Simulation summary

formula  symmetry  system  functional  remark  V0 (RPBE) [Å³ per atom]  RPBE formation energy [eV/atom]
tetragonal Pm2Si2Y  P4/mbm  compare: mixture  RPBE  4f levels left out  25.79  -0.691